We ran r2SCAN+U on the (111) surface of Cs3MoF6 [Fm-3m] (remark: may be polar) and found that its surface energy is 0.43 J/m2. We ran RPBE on BaBi2 [P21/m] (compare: mixture) and found that its volume in RPBE is 40.40 Å³ per atom and its formation energy in RPBE is -0.640 eV per atom. We ran DFT-r2SCAN on SnTi₂La₄O₁₂ [R-3, #148] and found that its electronic permittivity is 5.07, its lowest optical vibration at Γ is 75 cm⁻¹, its highest vibration at Γ, with the longitudinal shift is 735 cm⁻¹ and its mean frequency of the polar vibrations is 114 cm⁻¹. When Ag₂Cu₃ [I4/mmm, #139] is calculated with DFT-r2SCAN, the calculated band gap is 0.00 eV. We ran DFT-r2SCAN on KNaGdNbO5 [P4/nmm] (remark: the magnetic order is undecided) and found that its net magnetic moment is 0.78 μB/atom. We ran HSE06 with spin-orbit coupling where it matters, averaged at 300 K on PbZrO3 [Amm2] and found that its mean hole mass in HSE06 is 0.63 mₑ. We ran r2SCAN+rVV10 on Ga4AsP3 [Amm2] and found that its shear modulus is 55 GPa and its Young's modulus is 136 GPa. We ran DFT-r2SCAN on the (100) surface of Zr4N5 [I4/m] and found that its work function is 2.26 eV.